DFT results

cubic CsO4Cl, uniaxial strain ε = -0.5% along [110] by PBE+D3(BJ) (remark: doubtful) → reciprocal of the direction-averaged inverse hole effective mass 4.195 m_0
AgPtTa3W3 (space group Pmmm, No. 47), under biaxial strain of -0.75% in the (001) plane by r2SCAN meta-GGA → volume per atom 16 Å3/atom
Pb2ZrTaO6 (space group P4/mmm) by WC → density of states N(E) averaged over approximately E_F ± 0.2 eV 0.430 states/eV per atom
In8P3As5 (space group Pm), Pm order with 54% unlike pairs by GFN1-xTB (tight binding) → volume per atom 27 Å3/atom
Sn (space group P63/mmc) by r²SCAN+D3(BJ) → density of states N(E) averaged over approximately E_F ± 0.2 eV 0.025 states/eV per atom
MnMg3O4 (space group Pm-3m, No. 221), under biaxial strain of +1% in the (001) plane by DFT (PBEsol) (remark: doubtful) → reciprocal of the direction-averaged inverse hole effective mass 1.378 m_0
AlHf5SiC3 (space group R3m, No. 160), under biaxial strain of +2% in the (0001) plane by DFT (PBEsol) → calculated electronic band gap 0.0 eV
GeSe, sheet, +1% uniaxial strain in its plane, at right angles to a shortest lattice vector by HSE06 hybrid DFT → ionization potential 4.4 eV
Fe3ScCa2O8 (space group P4/mmm, No. 123) by PBE+U → volume per atom 12 Å3/atom
Ag3MnF6 (space group R-3) by r2SCAN meta-GGA → total magnetic moment per atom 0.4 μB/atom
Cs2SnI6 (space group Fm-3m), +2% uniaxial strain along [001], other dimensions held by HSE06 hybrid DFT → calculated minimum direct band gap 1.004 eV
TiMoRu2 (space group P4/mmm) by WC → formation energy -0.3 eV atom⁻¹